r²SCAN+rVV10 run on O(2×1)/Mo(110) with threefold-hollow adsorption at θ_O = 0.5, surface Mo atom (bonded to 2 O, H and 10 Mo; 1.1 Å below the adsorbate-free surface's top heavy atom; one of 2 alike) beside reacted AsH3 (split into AsH (on Mo) and 2 × H (on Mo)), coverage 0.89 per nm² (remark: other products may be lower) finished: shortest Mo–O bond length = 2.04 Å, largest bonded Mo–O distance = 2.06 Å, Mo-H bond distance = 2.05 Å, smallest bond length d(Mo–Mo) = 2.67 Å, upper end of the Mo–Mo bond-length range = 3.17 Å